Calculated properties

Calculations on P on Ga's site in zinc-blende GaAs in F-43m (charge +2, no free-carrier scattering, 1e20 defects/cm³) with HSE06 (partly with r²SCAN force constants) + T-matrix and Boltzmann transport (remark: the same calculation in r2SCAN missed its lab check on dopants that give free carriers; the defect's scattering is probably a little low) yield a mean defect-induced phonon scattering rate at 0.5 THz of 0.0071 ns⁻¹, a mean defect-induced phonon scattering rate at 1 THz of 0.13 ns⁻¹, a mean defect-induced phonon scattering rate at 1.5 THz of 0.98 ns⁻¹, a mean defect-induced phonon scattering rate at 2 THz of 12 ns⁻¹, a mean defect-induced phonon scattering rate at 3 THz of 59 ns⁻¹ and a mean defect-induced phonon scattering rate at 4 THz of 5.5 ns⁻¹.
With r²SCAN+rVV10, we obtain for a surface Mo atom (bonded to 2 O and 10 Mo, and to O of the adsorbate; 1.1 Å below the adsorbate-free surface's top heavy atom) beside intact adsorbed CO2 on Mo(110)-(2×1) with 0.5 ML of O in threefold hollow sites (coverage 0.89 per nm²) a smallest bonded Mo–O distance of 2.05 Å, a longest Mo–O bond of 2.06 Å, a d_min(Mo–Mo) of 2.66 Å, a longest Mo-Mo bond distance of 3.38 Å and a molybdenum–oxygen bond distance to the adsorbate of 2.19 Å.
With transition-state theory on r²SCAN+rVV10, we obtain for one Kr atom in densified amorphous SiO2 (at one cell's bottleneck, in a ring of 8 Si and 8 O atoms, centred 1.69 Å from the nearest atom of the undisturbed glass, closest contact Kr to O 2.60 Å) (remark: not checked against measurements; the glass is a bond-switching model; uncertain by an order of magnitude or more; a real film may be far more permeable) a log10(P in mol/m/s/Pa) for the given cell, dilute-gas regime, 25 °C of -62.1, a log10(P in mol/m/s/Pa) for the given cell, dilute-gas regime, 200 °C of -44.5, a log10(P in mol/m/s/Pa) for the given cell, dilute-gas regime, 400 °C of -35.6 and a log10(P in mol/m/s/Pa) for the given cell, dilute-gas regime, 900 °C of -26.6.
With r²SCAN+SOC + Boltzmann transport with a constant mean free path, we obtain for Ta₅Ni₄P₄ in I4/m, No. 87 (r2SCAN structure) (remark: not checked against measurements) a Δρ_⊥/ρ_0 (orbital, averaged over three axes, Bλ = 100 T·nm) of 1.8 %, a Δρ_⊥/ρ_0 (orbital, averaged over three axes, Bλ = 1000 T·nm) of 56 %, an orbital Δρ/ρ (B ∥ I, three-axis average, Bℓ = 100 T nm) of 0.83 % and an orbital Δρ/ρ (B ∥ I, three-axis average, Bℓ = 1000 T nm) of 20 %.
With PBEsol (partly with r²SCAN force constants) + T-matrix and Boltzmann transport, we obtain for a vacancy on O's site in monoclinic ZrO2 in P21/c (fourfold O site, charge +2, no free-carrier scattering, 1e20 defects/cm³, averaged over directions) (remark: the same calculation in r2SCAN missed its lab check on dopants that give free carriers; the defect's scattering is probably a little low; the host's anharmonic force constants fit less well than usual; a lower structure may have been missed; this charge state may not be the stable one) a k_L (T = 300 K, boundary scattering length 20 nm) of 4.46 W/(m·K), a k_L (T = 300 K, boundary scattering length 100 nm) of 6.31 W/(m·K) and a k_L (T = 300 K, boundary scattering length 1000 nm) of 8.22 W/(m·K).
Calculations on an O atom (bonded to 1 In, 2 Ga and 1 Zn at 1.90 to 2.32 Å) in amorphous In-Ga-Zn oxide (In:Ga:Zn = 1:4:1) (defect-free, quenched sample 1) with LAK on r²SCAN geometries (remark: such values missed their lab check; a learned potential made the glass) yield an oxygen-17 quadrupolar coupling C_Q of 3.81 MHz.
Calculations on a substitutional gold impurity in Si (net spin 1 μB at charge 0 and 0 μB at charge -1) with r²SCAN (remark: the spin is unsure; such values missed their lab check) yield a full width at half maximum of the emission band at 0 K for electron capture at charge 0 of 0.10 eV.
With r²SCAN+rVV10, we obtain for the reaction [C2H4O]H* + MoCl5 → [C2H4O]MoCl4* + HCl at a full inhibitor layer of ethanol (bound by EtOH → C2H5O* + ½ H2; 4.2 per nm²) on Pt(111) (clean surface) (1.67 nm² cell) (remark: the reference layer relaxed to a lower form) a net Bader charge of the reacting O atom at the TS of -1.11 e, a net Bader charge of the reacting H atom at the TS of 0.48 e, a net Bader charge of the reacting Mo atom at the TS of 1.96 e and a net Bader charge of the reacting Cl atom at the TS of -0.47 e.
Calculations on RP-phase Sr₃Zr₂O₇ ((001) film at 0% biaxial strain, space group Cmc21, the ideal Ruddlesden-Popper cell's axes a ≤ b) with PBEsol (remark: not checked against measurements) yield a unit cell parameter a of 4.103 Å, a unit cell parameter b of 4.103 Å, a c of 20.771 Å, a formula-unit volume of 174.83 Å³ and a mean interoctahedral B–X–B bond angle of 156.6 deg.
Calculations on an ordered monolayer of the thiol C11H24S (R-SH → RS* + ½ H2, R = undecyl) on adsorbate-free Co(0001) surface (4.76 molecules per nm², 1 per cell) with BEEF-vdW on rev-vdW-DF2 geometries (remark: not checked against measurements) yield a grafting energy per molecule from the vapour onto the ungrafted surface (favourable when negative) of -1.85 eV and a work function of the bare surface of 5.13 eV.
Calculations on the NiSi(110) surface in Pnma, No. 62 (outer planes as cut: Ni2/Si/Si/Ni at depths of 0.0/0.5/0.9/1.4 Å, axes: 5.2 × 3.4 × 5.6 Å) with r²SCAN+rVV10//rev-vdW-DF2 (remark: not checked against measurements) yield a surface energy σ (at mid-range chemical potentials) of 2.57 J m⁻².
With CCSD(T)//ωB97X-D3(BJ), we obtain for dissociative electron attachment to gas-phase TiF₂Cl₂ yielding F⁻ and TiFCl₂ (remark: not checked against measurements; some of this molecule's thresholds have a large triples correction) a thermochemical threshold E_th(0 K) of 2.26 eV.